Simulation summary

PBEsol gives a (101)-oriented intermetallic Zr5AlPb2 surface [No. 140] (9.9 Å film) a work function φ of 3.72 eV.

HSE06 predicts that a (010)-oriented intermetallic Y2Rh2Zn surface [No. 71] (11.6 Å film) has a work function φ of 3.34 eV.

HSEsol gives a (001)-oriented film of barium platinum phosphide Ba4PtP (about 10 Å thick (on the ordered crystal's own axes), with Au for the outermost Pt) a work function φ of 2.34 eV.

PBEsol predicts that P substituting for S (next to 2 Hf and 1 Sb) in a sheet of HfSbS4 (1 in 24) (remark: doubtful) has a work function φ of 5.89 eV.

LDA gives a (11-20)-oriented intermetallic Mg6Ir2Ag surface [No. 164] (4.5 Å film) a work function φ of 3.08 eV.

LDA+SOC predicts that the (010) surface of UReB4 [Cmmm] (9.3 Å film) has a work function φ of 3.53 eV.

HISS predicts that the (11-20) surface of VMoMnFeAl [R3m] (6.1 Å film) has a work function φ of 4.75 eV.

r2SCAN+SOC gives the (001) surface of Ti2Fe [I4/mmm] (9.4 Å film) (remark: doubtful) a work function φ of 3.74 eV.